A surface Hf atom (bonded to 5 O, and to O of the adsorbate; 0.9 Å below the adsorbate-free surface's top heavy atom) beside intact adsorbed EtOH on HfO2(001) (monoclinic, clean surface) (θ = 0.95 nm⁻²) was studied in r²SCAN+rVV10 (remark: the surface is metastable, as it has a lower form; at best metastable, as a reacted form is lower), where its length of the shortest hafnium–oxygen bond equals 1.99 Å, its maximum bond distance r_max(Hf–O) equals 2.30 Å and its Hf–O bond length to the adsorbate equals 2.32 Å.